Calculated properties

IrVNb2 (Ama2) | r²SCAN | ΔH_f -0.46 eV per atom
PtZr6As2 (P-62m) | r²SCAN | ΔH_f -0.96 eV per atom
V6O7F5 (P1) | r²SCAN+U | ΔH_f -2.76 eV per atom
Pa2CeCaO8 (I-4m2) | r²SCAN | ΔH_f -3.84 eV per atom
Mn2Si2O7 (C2/m) | r²SCAN+U | ΔH_f -2.57 eV per atom
Li3Mg2NpS6 (C2/m) | r²SCAN | ΔH_f -1.58 eV per atom
SnYLa2C (P4/mmm) | r²SCAN | ΔH_f -0.63 eV per atom
Au3Cr (P6_3/mmc) | r²SCAN | ΔH_f -0.08 eV per atom
In3Rh2NiSc3 (P-62m) | r²SCAN | ΔH_f -0.70 eV per atom
Sn2RhY6 (P-62m) | r²SCAN | ΔH_f -0.69 eV per atom
SnEuBr4 (R-3m) | r²SCAN+rVV10 | ΔH_f -1.52 eV per atom
Cu4Sr3Sb4 (Immm) | r²SCAN | ΔH_f -0.62 eV per atom
Ba2BiAs2 (Cmmm) | r²SCAN+rVV10 | ΔH_f -1.04 eV per atom
Y5Ag3 (P4/mmm) | r²SCAN | ΔH_f -0.23 eV per atom
CuMoO4 (P-1) | r²SCAN+U | ΔH_f -1.54 eV per atom
Cr3MgAc4O12 (P-1) | r²SCAN+U | ΔH_f -3.21 eV per atom
MgHf4Se8 (C2/m) | r²SCAN | ΔH_f -1.50 eV per atom
Al(OH)2I·2H2O (C2/c) | r²SCAN+rVV10 | ΔH_f -1.44 eV per atom
MoLiCs2Br6 (Fm-3m) | r²SCAN+U+rVV10 | ΔH_f -1.58 eV per atom
Ag4CuMg5 (P4/mmm) | r²SCAN | ΔH_f -0.18 eV per atom
Fe2LaC3 (Cmcm) | r²SCAN | ΔH_f -0.02 eV per atom
CuPd3Sr2Sb4 (P-4m2) | r²SCAN | ΔH_f -0.75 eV per atom
FrBi4F13 (I-4) | r²SCAN | ΔH_f -2.65 eV per atom
InCo3Sc4 (P4/mmm) | r²SCAN | ΔH_f -0.38 eV per atom